Calculated properties

When an In atom (bonded to 5 O; 2.52 Å from the defect) at an O vacancy holding one H (charge +1; as H on metal; the missing O was bonded to 3 In and 1 Zn; nearest metals Zn at 2.1 Å, In at 2.1 Å, In at 2.6 Å, In at 2.8 Å and Ga at 3.0 Å) in amorphous InGaZnO4 is calculated with r²SCAN (remark: such values missed their lab check, which had only other elements; a learned potential made the glass; the structure isn't a minimum in HSE06), the quadrupole coupling C_Q of ¹¹⁵In is -316 MHz and the field-gradient asymmetry η is 0.77.
When an In atom (bonded to 6 O; 3.43 Å from the defect) at an O vacancy (charge 0; the missing O was bonded to 2 In and 1 Zn; nearest metals In at 1.7 Å, In at 1.9 Å, Zn at 2.1 Å, In at 3.4 Å and In at 3.5 Å) in amorphous oxide with a metal composition of In:Ga:Zn = 10:1:1 is calculated with LAK on r2SCAN geometries (remark: such values missed their lab check, which had only other elements; a learned potential made the glass; it may ionize in a larger cell), the quadrupole coupling C_Q of ¹¹⁵In is -271 MHz.
When an In atom (bonded to 5 O; 3.51 Å from the defect) at an O vacancy (charge 0; the missing O was bonded to 2 In and 2 Zn; nearest metals Zn at 1.6 Å, In at 1.9 Å, In at 2.2 Å, Zn at 2.4 Å and In at 3.5 Å) in amorphous In-Ga-Zn oxide (In:Ga:Zn = 2:1:1) is calculated with HSE06 on r2SCAN geometries (remark: such values missed their lab check, which had only other elements; a learned potential made the glass), the quadrupole coupling C_Q of ¹¹⁵In is -196 MHz.
We ran r²SCAN on an In atom (with a share of the trapped electrons; neighbours O at 2.11, 2.18, 2.21 and 2.38 Å; nearest metal Ga at 2.76 Å; 3.03 Å from the defect) at interstitial H (charge -1; as a hydroxyl; nearest metals Zn at 2.7 Å, Ga at 2.7 Å, Zn at 2.7 Å, In at 2.8 Å and In at 3.0 Å) in amorphous oxide with a metal composition of In:Ga:Zn = 4:2:3 (remark: such values missed their lab check, which had only other elements; a learned potential made the glass; metals trap two of the electrons, and in HSE06 such forms are almost never as stable as charge +1; includes a lasting rearrangement of the glass; the sign means little, as η is near 1) and found that its quadrupole coupling C_Q of ¹¹⁵In is 206 MHz and its field-gradient asymmetry η is 0.97.
We ran r2SCAN with semicore states on an In atom (bonded to 6 O at 2.06 to 2.30 Å) in amorphous In-Ga oxide (In:Ga = 3:1) (defect-free, quenched sample 2) (remark: such values missed their lab check, which had only other elements; a learned potential made the glass) and found that its quadrupole coupling C_Q of ¹¹⁵In is 227 MHz.
When an In atom (bonded to 4 O and 1 H; to 5 O without the defect; 2.06 Å from the defect) at an O vacancy holding two H (charge 0; as two H on metals; the missing O was bonded to 4 In; nearest metals In at 2.2 Å, In at 2.2 Å, In at 2.2 Å, In at 2.3 Å and In at 3.7 Å) in amorphous oxide with a metal composition of In:Ga:Zn = 4:1:1 is calculated with HSE06 on r2SCAN geometries (remark: such values missed their lab check, which had only other elements; a learned potential made the glass; includes a lasting rearrangement of the glass), the quadrupole coupling C_Q of ¹¹⁵In is 305 MHz.